DFT results

With HSE06 on r2SCAN geometries, we obtain for a Ga atom (bonded to 4 O at 1.79 to 1.89 Å) (the lower in coupling of 2 such) in amorphous InGaZnO4 (cooled at 270 K/ps) (defect-free, quenched sample 2) (remark: such values missed their lab check; a learned potential made the glass) a C_Q(⁷¹Ga) of 16.4 MHz.
Calculations on a Ga atom (bonded to 4 O at 1.84 to 1.89 Å) in amorphous multicomponent oxide with In, Ga and Zn cations in a mole ratio of 2:1:1 (melt-quench model no. 6, without defects) with r2SCAN with semicore states (remark: such values missed their lab check; a learned potential made the glass) yield a C_Q(⁷¹Ga) of -13.3 MHz.
Calculations on a Ga atom (bonded to 4 O at 1.83 to 1.88 Å) (the lower in coupling of 2 such) in amorphous multicomponent oxide with In, Ga and Zn cations in a mole ratio of 1:2:1 (melt-quench model no. 2, without defects) with HSE06 on r2SCAN geometries (remark: such values missed their lab check; a learned potential made the glass) yield a C_Q(⁷¹Ga) of 8.0 MHz.
With r2SCAN, we obtain for a Ga atom (bonded to 4 O; 3.94 Å from the defect) at an O vacancy holding one H (charge +1; as H on metal; the missing O was bonded to 2 In and 2 Zn; nearest metals In at 2.0 Å, Zn at 2.2 Å, In at 2.3 Å, Zn at 2.6 Å and In at 3.4 Å) in amorphous multicomponent oxide with In, Ga and Zn cations in a mole ratio of 4:2:3 (remark: such values missed their lab check; a learned potential made the glass) a C_Q(⁷¹Ga) of -18.7 MHz and an EFG asymmetry parameter η of 0.71.
With LAK on r2SCAN geometries, we obtain for a Ga atom (bonded to 4 O; 3.14 Å from the defect) at an O vacancy holding two H (charge +2; as one H on metal and a hydroxyl; the missing O was bonded to 3 Ga; nearest metals Ga at 1.6 Å, Ga at 2.0 Å, Ga at 2.7 Å, Ga at 3.4 Å and Ga at 3.4 Å) in amorphous oxide of Ga and Zn in the atomic ratio 2:1 (remark: such values missed their lab check; a learned potential made the glass; includes a lasting rearrangement of the glass) a C_Q(⁷¹Ga) of 14.9 MHz.
Calculations on a Ga atom (bonded to 4 O at 1.80 to 1.86 Å) (the lower in coupling of 2 such) in amorphous oxide of Ga and Zn in the atomic ratio 1:1 (melt-quench model no. 1, without defects) with HSE06 on r2SCAN geometries (remark: such values missed their lab check; a learned potential made the glass) yield a C_Q(⁷¹Ga) of -19.0 MHz.
Calculations on a Ga atom (bonded to 4 O; 3.27 Å from the defect) at interstitial H (charge +1; as a hydroxyl; nearest metals Ga at 2.4 Å, In at 2.6 Å, In at 2.7 Å, In at 3.0 Å and Ga at 3.3 Å) in amorphous In-Ga-Zn oxide (In:Ga:Zn = 2:2:1) with LAK on r2SCAN geometries (remark: such values missed their lab check; a learned potential made the glass; includes a lasting rearrangement of the glass) yield a C_Q(⁷¹Ga) of 14.5 MHz.
Calculations on a Ga atom (bonded to 6 O; to 5 O without the defect; 3.53 Å from the defect) at interstitial H (charge -1; as a hydroxyl; nearest metals Ga at 2.4 Å, Ga at 2.4 Å, Ga at 2.4 Å, Ga at 2.5 Å and Ga at 2.8 Å) in amorphous In-Ga-Zn oxide (In:Ga:Zn = 1:4:1) with HSE06 on r2SCAN geometries (remark: such values missed their lab check; a learned potential made the glass; it may ionize in a larger cell; metals trap two of the electrons, and in HSE06 such forms are almost never as stable as charge +1) yield a C_Q(⁷¹Ga) of -15.2 MHz.
Calculations on a Ga atom (bonded to 5 O; 2.96 Å from the defect) at interstitial H (charge -1; as a hydroxyl; nearest metals Zn at 2.3 Å, Zn at 2.5 Å, In at 2.5 Å, In at 2.8 Å and Ga at 3.0 Å) in amorphous multicomponent oxide with In, Ga and Zn cations in a mole ratio of 3:1:1 with HSE06 on r2SCAN geometries (remark: such values missed their lab check; a learned potential made the glass; metals trap two of the electrons, and in HSE06 such forms are almost never as stable as charge +1; includes a lasting rearrangement of the glass) yield a C_Q(⁷¹Ga) of -16.6 MHz.
With LAK on r2SCAN geometries, we obtain for a Ga atom (bonded to 4 O; 3.94 Å from the defect) at interstitial H (charge -1; as H on metal; nearest metals Ga at 1.6 Å, Ga at 1.7 Å, Ga at 2.5 Å, Ga at 2.6 Å and Ga at 3.2 Å) in glassy Ga2O3 (remark: such values missed their lab check; a learned potential made the glass; usually not the lowest form at this charge) a C_Q(⁷¹Ga) of 17.8 MHz.
With HSE06 on r2SCAN geometries, we obtain for a Ga atom (bonded to 4 O; 3.37 Å from the defect) at an O vacancy holding two H (charge +2; as one H on metal and a hydroxyl; the missing O was bonded to 2 In and 1 Ga; nearest metals Ga at 1.9 Å, In at 2.3 Å, In at 2.3 Å, Ga at 3.6 Å and In at 3.7 Å) in amorphous oxide of In and Ga in the atomic ratio 1:1 (remark: such values missed their lab check; a learned potential made the glass) a C_Q(⁷¹Ga) of 27.3 MHz.
Calculations on a Ga atom (bonded to 4 O; 3.27 Å from the defect) at an O vacancy (charge +2; the missing O was bonded to 1 In, 1 Ga and 1 Zn; nearest metals Zn at 2.4 Å, In at 2.9 Å, Ga at 3.2 Å, Ga at 3.3 Å and Ga at 3.4 Å) in amorphous multicomponent oxide with In, Ga and Zn cations in a mole ratio of 1:3:2 with LAK on r2SCAN geometries (remark: such values missed their lab check; a learned potential made the glass) yield a C_Q(⁷¹Ga) of 23.5 MHz.
With LAK on r2SCAN geometries, we obtain for a Ga atom (bonded to 5 O; 3.87 Å from the defect) at an O vacancy (charge +2; the missing O was bonded to 3 In and 1 Zn; nearest metals In at 2.3 Å, In at 2.4 Å, In at 2.4 Å, Zn at 2.7 Å and Ga at 3.6 Å) in amorphous multicomponent oxide with In, Ga and Zn cations in a mole ratio of 4:1:1 (remark: such values missed their lab check; a learned potential made the glass; includes a lasting rearrangement of the glass) a C_Q(⁷¹Ga) of -11.8 MHz.
With r2SCAN, we obtain for a Ga atom (bonded to 5 O; 3.69 Å from the defect) at an O vacancy holding one H (charge +1; as H on metal; the missing O was bonded to 1 In and 3 Ga; nearest metals Ga at 2.0 Å, In at 2.3 Å, Ga at 2.4 Å, Ga at 2.9 Å and In at 3.6 Å) in amorphous oxide of In and Ga in the atomic ratio 1:5 (remark: such values missed their lab check; a learned potential made the glass) a C_Q(⁷¹Ga) of -19.7 MHz and an EFG asymmetry parameter η of 0.47.
Calculations on a Ga atom (bonded to 4 O; 3.60 Å from the defect) at an O vacancy holding one H (charge +1; as H on metal; the missing O was bonded to 1 In, 1 Ga and 1 Zn; nearest metals Ga at 1.6 Å, Zn at 2.0 Å, In at 2.4 Å, Zn at 3.5 Å and Zn at 3.7 Å) in amorphous In-Ga-Zn oxide (In:Ga:Zn = 2:1:2) with r2SCAN (remark: such values missed their lab check; a learned potential made the glass) yield a C_Q(⁷¹Ga) of -7.2 MHz and an EFG asymmetry parameter η of 0.73.
Calculations on a Ga atom (neighbours O at 1.83, 1.85 and 1.88 Å; H at 1.66 Å; nearest metal Zn at 3.06 Å; 1.66 Å from the defect) at an O vacancy holding one H (charge +1; as H on metal; the missing O was bonded to 1 In, 2 Ga and 1 Zn; nearest metals Ga at 1.8 Å, Zn at 1.9 Å, In at 2.6 Å, Ga at 2.9 Å and Ga at 3.3 Å) in amorphous multicomponent oxide with In, Ga and Zn cations in a mole ratio of 1:3:6 with HSE06 on r2SCAN geometries (remark: such values missed their lab check; a learned potential made the glass; includes a lasting rearrangement of the glass; the sign means little, as η is near 1) yield a C_Q(⁷¹Ga) of 11.7 MHz and an EFG asymmetry parameter η of 0.89.
With HSE06 on r2SCAN geometries, we obtain for a Ga atom (bonded to 4 O; 3.33 Å from the defect) at interstitial H (charge +1; as a hydroxyl; nearest metals Ga at 2.3 Å, Ga at 2.5 Å, In at 2.7 Å, In at 3.1 Å and In at 3.3 Å) in amorphous oxide of In and Ga in the atomic ratio 2:1 (remark: such values missed their lab check; a learned potential made the glass; includes a lasting rearrangement of the glass) a C_Q(⁷¹Ga) of 18.8 MHz.
Calculations on a Ga atom (bonded to 5 O; to 4 O without the defect; 3.99 Å from the defect) at an O vacancy holding one H (charge +1; as H on metal; the missing O was bonded to 3 Ga; nearest metals Ga at 1.7 Å, Ga at 1.8 Å, Ga at 2.2 Å, Ga at 3.5 Å and Ga at 3.5 Å) in amorphous Ga-Zn oxide (Ga:Zn = 5:1) with HSE06 on r2SCAN geometries (remark: such values missed their lab check; a learned potential made the glass; the sign means little, as η is near 1) yield a C_Q(⁷¹Ga) of -15.5 MHz.
With HSE06 on r2SCAN geometries, we obtain for a Ga atom (bonded to 4 O; 3.38 Å from the defect) at an O vacancy holding two H (charge 0; as two H on metals; the missing O was bonded to 3 In; nearest metals In at 1.7 Å, In at 2.3 Å, In at 2.3 Å, In at 3.1 Å and In at 3.6 Å) in amorphous multicomponent oxide with In, Ga and Zn cations in a mole ratio of 10:1:1 (remark: such values missed their lab check; a learned potential made the glass) a C_Q(⁷¹Ga) of -10.7 MHz.